Calculated properties

Formula	Space group	Case	Functional	Remark	Energy of formation [eV]
Ge$_{15}$Si	Cm	neutral germanium vacancy defect (site 13 of 15), supercell of 64 atoms, under germanium-rich conditions	DFT-PBEsol	doubtful: it relaxed to a cell whose proportions differ from the given one's by over 8%	2.03
FePO$_{4}$ (ferric orthophosphate)	P$\bar{1}$	neutral interstitial hydrogen atom, 36-atom host supercell, chemical potentials taken from the elemental phases	DFT-r2SCAN	-	0.15
AlMoNb$_{2}$C$_{2}$	P3m1	neutral molybdenum antisite on the aluminum site (next to 6 Al, 3 Mo and 3 Nb), 48-atom host supercell, chemical potentials taken from the elemental phases	r2SCAN+SOC	doubtful: it includes the strain energy of another functional's geometry	1.38
Mo$_{3}$TiS$_{4}$Se$_{4}$	P3m1	neutral selenium vacancy defect (site 1 of 4), 36-atom host supercell, chemical potentials taken from the elemental phases	DFT (LDA)	doubtful: it includes the strain energy of another functional's geometry	3.14
Ga$_{3}$Zn$_{7}$	P$\bar{1}$	neutral gallium antisite on the zinc site (site 3 of 4), supercell of 30 atoms, under zinc-rich conditions	DFT-HSE06	doubtful: it includes the strain energy of another functional's geometry	0.03
CuSc$_{3}$O	Cmcm	neutral copper vacancy defect, 30-atom host supercell, chemical potentials taken from the elemental phases	DFT-r2SCAN	-	1.41
Sn$_{2}$AlY	P4/mmm	neutral yttrium antisite on the tin site, 32-atom host supercell, chemical potentials taken from the elemental phases	PET-OMAD-S (machine-learned potential)	-	-0.34
NbTaY$_{2}$Si$_{2}$	P$\bar{4}$m2	neutral interstitial yttrium, 24-atom host supercell, chemical potentials taken from the elemental phases	DFT-HSE06	doubtful: it includes the strain energy of another functional's geometry	3.82
Ni$_{9}$Fe$_{2}$Ta	P4/mmm	neutral nickel vacancy defect (site 2 of 4), 48-atom host supercell, chemical potentials taken from the elemental phases	N12	doubtful: it includes the strain energy of another functional's geometry	1.97
Zn$_{2}$MgTe$_{3}$	I$\bar{4}$m2	neutral magnesium antisite on the zinc site, 30-atom host supercell, chemical potentials taken from the elemental phases	DFT-r2SCAN	-	-0.95
AgAu$_{4}$Ni	P4/mmm	neutral interstitial helium atom, 24-atom host supercell, chemical potentials taken from the elemental phases	PET-OMAD-S (machine-learned potential)	-	4.06
Pb3Sn2Se4Te	Cm	neutral Pb-on-Sn antisite (next to 6 Se), 30-atom cell, from the pure elements	PET-MAD-S 1.6 (machine-learned potential)	-	-0.56
Zn$_{7}$NiY$_{2}$	P$\bar{4}$m2	neutral nickel antisite on the zinc site (site 5 of 5), 30-atom host supercell, chemical potentials taken from the elemental phases	r2SCAN+rVV10	-	0.15
Rh$_{2}$LaP$_{2}$	I4/mmm	neutral rhodium vacancy defect (5-fold site), 30-atom host supercell, chemical potentials taken from the elemental phases	DFT-r2SCAN	-	2.29
GaY$_{8}$P$_{3}$Se$_{4}$	R$\bar{3}$m	neutral phosphorus vacancy defect, 32-atom host supercell, chemical potentials taken from the elemental phases	DFT-r2SCAN	-	4.51
Ga$_{4}$In$_{4}$PSb$_{7}$	Pm	neutral phosphorus antisite on the antimony site (site 4 of 7), 32-atom host supercell, chemical potentials taken from the elemental phases	DFT-PBEsol	-	-0.15
La$_{5}$B$_{2}$N$_{4}$O$_{2}$	P$\bar{1}$	neutral boron vacancy defect, 26-atom host supercell, chemical potentials taken from the elemental phases	DFT-PBEsol	doubtful: it relaxed to a cell whose proportions differ from the given one's by over 8%	3.38
PtTiSi	P6$_{3}$mc	neutral silicon vacancy defect, 36-atom host supercell, chemical potentials taken from the elemental phases	DFT-r2SCAN	-	2.96
Sn$_{3}$Cu$_{2}$Au	P$\bar{3}$m1	neutral tin vacancy defect (site 1 of 3), 36-atom host supercell, chemical potentials taken from the elemental phases	N12	doubtful: it includes the strain energy of another functional's geometry	2.03
Ga$_{4}$Mg$_{6}$Ba	P$\bar{6}$m2	neutral gallium vacancy defect (8-fold site), 33-atom host supercell, chemical potentials taken from the elemental phases	SCAN+rVV10	doubtful: it includes the strain energy of another functional's geometry	1.24
Zn$_{3}$HgSSe$_{3}$	P1	neutral sulfur antisite on the selenium site (next to 1 Hg and 3 Zn), 32-atom host supercell, chemical potentials taken from the elemental phases	DFT-PBEsol	-	-0.17
orthorhombic tungsten titanium molybdenum telluride (W2TiMoTe8)	No. 25	neutral tellurium-on-tungsten antisite (site 1 of 2), vs. pure elements, 24 atoms/cell	DFT-HSE06	doubtful: it includes the strain energy of another functional's geometry	2.88
Mo$_{4}$Hf$_{2}$CN$_{5}$	C2	neutral molybdenum antisite on the hafnium site, 36-atom host supercell, chemical potentials taken from the elemental phases	DFT-PBEsol	-	1.55
FeRuP$_{4}$	P2/m	neutral iron vacancy defect, 24-atom host supercell, chemical potentials taken from the elemental phases	DFT-r2SCAN	-	3.79
CuPtZr$_{4}$	P4/mmm	neutral copper vacancy defect, 24-atom host supercell, chemical potentials taken from the elemental phases	DFT-HSE06	doubtful: it includes the strain energy of another functional's geometry	1.26
Ni$_{8}$Zr$_{3}$Mg	Cm	neutral magnesium antisite on the zirconium site (next to 1 Mg, 12 Ni and 3 Zr), 36-atom host supercell, chemical potentials taken from the elemental phases	DFT-r2SCAN	-	0.76
trigonal ordered WS0.5Se0.5Te	P3m1, no. 156	neutral tungsten vacancy (V_W) (next to 3 S and 3 Se), vs. pure elements, 24 atoms/cell	rev-vdW-DF2	-	4.67
InKTe$_{2}$	I4/mcm	neutral potassium vacancy defect, 32-atom host supercell, chemical potentials taken from the elemental phases	SevenNet-0 (machine-learned potential)	-	1.85
Al$_{2}$Ga$_{5}$P$_{7}$	Cm	neutral gallium antisite on the phosphorus site (site 4 of 7), 42-atom host supercell, chemical potentials taken from the elemental phases	DFT-r2SCAN	-	3.23
Ru$_{6}$TiSi$_{5}$	C2/m	neutral silicon vacancy defect (site 3 of 3), 36-atom host supercell, chemical potentials taken from the elemental phases	DFT-HSE06	doubtful: it includes the strain energy of another functional's geometry	1.29
HfCrCN	P3m1	neutral carbon vacancy defect (site 2 of 3), 48-atom host supercell, chemical potentials taken from the elemental phases	r2SCAN+rVV10	doubtful: it includes the strain energy of another functional's geometry	1.85
HfTi5C3N3	P4mm	neutral N vacancy (site 2 of 3), 48-atom cell, from the pure elements	DFT-r2SCAN	-	3.05